DFT results

With PBE0-D3(BJ)//ωB97X-D3(BJ), we obtain for dissociative electron attachment to gas-phase GeF yielding F⁻ and Ge (remark: not checked against measurements; an atom's spin-orbit lowering may be too small) a thermochemical threshold at 0 K of 1.96 eV.

With harmonic transition-state theory on optB88-vdW//rev-vdW-DF2, we obtain for the reaction Co(cyclo[C(CHCH3)CHCHCHCH])(EtCp)* → Co(EtCp)* + cyclo[C(CHCH3)CHCHCHCH]* on Al/Co-terminated CoAl(110) (remark: the same calculation in rev-vdW-DF2 missed its lab check on barriers; no saddle, as the path falls straight to the products) a log10(k_f/s⁻¹) at 200 °C of 13.0, a log10(k_f/s⁻¹) at 300 °C of 13.1, a log10(k_f/s⁻¹) at 400 °C of 13.1 and a log10 k_b (s⁻¹ per site, unit coverages) at 300 °C of 1.4.

With r2SCAN+rVV10, we obtain for pentakis(dimethylamido)tantalum adsorbed on a full inhibitor layer of aniline (bound by aniline → C6H6N* + ½ H2; 2.0 per nm²), less one molecule per cell, on bare W(110) slab (in-plane cell area 1.48 nm²) (remark: not checked against measurements) a ΔE_ads for the molecularly adsorbed state (negative = stable) of -1.26 eV.

Calculations on a Ga atom (bonded to 4 O; 2.48 Å from the defect) at interstitial H (charge +1; as a hydroxyl; nearest metals Ga at 2.5 Å, Zn at 2.6 Å, Ga at 2.8 Å, Ga at 3.4 Å and Zn at 3.5 Å) in amorphous Ga-Zn oxide (Ga:Zn = 5:1) with LAK on r2SCAN geometries (remark: such values missed their lab check; a learned potential made the glass; includes a lasting rearrangement of the glass) yield a C_Q (e²qQ/h) of ⁷¹Ga of -16.5 MHz.

With transition-state theory on r2SCAN+rVV10, we obtain for methoxo(methyl)bis(methylcyclopentadienyl)hafnium adsorbed on a full inhibitor layer of butanethiol (bound by BuSH → C4H9S* + ½ H2; 5.7 per nm²), less one molecule per cell, on bare Ru(0001) (1.57 nm² cell) (remark: not checked against measurements; with estimated vibrations) an Arrhenius activation energy for molecular desorption (250 °C) of 0.66 eV, a log10(A_des / s⁻¹) for molecular desorption at 250 °C of 18.8, a log10 of the rate constant for non-dissociative desorption in s⁻¹ at 150 °C of 10.9 and a log10 of the rate constant for non-dissociative desorption in s⁻¹ at 250 °C of 12.4.

With B2GP-PLYP-D3(BJ)//ωB97X-D3(BJ), we obtain for dissociative ionization of gaseous InClBr2 into InClBr + Br⁺ + 2 e⁻ by electron impact (remark: not checked against measurements) a thermochemical threshold at 0 K of 14.80 eV.

With r2SCAN+rVV10, we obtain for a polar Pca2_1 Hf0.5Zr0.5O2(001) slab between the Ti faces of two TiN(111) electrodes shorted together (t_FE = 8 cation layers, ordered cations, B1-TiN strained to the FE lattice, abrupt monodomain model, P vs. cubic fluorite) (remark: not checked against measurements; the film became distorted at an interface) an out-of-plane internal field E_int in the film (positive if parallel to the polarization) of -1.9 MV/cm.

With RPBE//r2SCAN+rVV10, we obtain for the ligand transfer Cl* + H(Me2amd) → Me2amd* + HCl (Me2amd = N,N'-dimethylacetamidinate), which hands Me2amd to a top Cu atom (originally bonded to 3 Cl) on CuCl (110) (1.60 nm² slab cell) (remark: not checked against measurements; the whole slab distorted, so it may not be the real surface) an adsorption energy before reaction (negative if bound) of -0.23 eV, a reaction energy before product desorption, relative to the separated reactants of 0.96 eV and a net reaction energy including product desorption, relative to the separated reactants, for the lowest-energy surface form found of 0.87 eV.